Calculated properties

compound  system  method  remark  result
free-standing ZrO2 slab (parent phase: polar orthorhombic Pca21, orientation: (111), cation layers: 6)  polar axis c, with 1 × (OH⁻ added on the positive face and H⁺ added on the negative face), doped with 1 Si for Zr per 46 Å² cell, dopants in the outermost cation layer at the polarization's positive face  PBEsol on r2SCAN+rVV10 geometries  not checked against measurements  solution energy (taking up α-cristobalite and giving off monoclinic ZrO2) 0.564 eV per Si
a free-standing (001) film of 6 cation layers cut from antipolar orthorhombic (Pbca) HfO2  indexed on a 10.0 × 5.2 × 5.0 Å cell, bare, doped with 1 Si for Hf per 52 Å² cell, dopants in the second cation layer  r2SCAN+rVV10  not checked against measurements; includes a lasting rearrangement of the host  solution energy (taking up α-cristobalite and giving off monoclinic HfO2) 0.576 eV per Si; change on doping in the vacuum-level step (face near the dopants minus far face) -0.34 eV